With PET-MAD (a learned potential), we obtain for a Σ = 3 (112) boundary in molybdenum with one atom removed from its spacious site and another from its crowded site (4-fold cell) a segregation energy per point defect of -0.0459 eV, a specific grain-boundary energy of 2.30 J m-2 and a volume expansion per unit boundary area of 0.507 Å.